First-principles data

crystal & case & functional & remark & initial-state oxygen 1s core-electron binding energy minus its mean value in the film without defects [eV] & initial-state O 1s core-level binding energy shift relative to the same atom in the defect-free structure [eV] \\
\hline
amorphous InGaZnO4 of low density (5.53 g/cm³) & O atom (bonded to 2 In and 1 Ga; 3.55 Å from the defect) at interstitial H (charge +1; as a hydroxyl; nearest metals Ga at 2.5 Å, In at 2.7 Å, In at 2.7 Å, In at 2.8 Å and Zn at 3.1 Å) & r²SCAN & not checked against measurements; a learned potential made the glass; without the cell's charged background, about 0.2 eV higher per unit of positive charge; with the core hole its sign may differ & -0.34 & 0.11 \\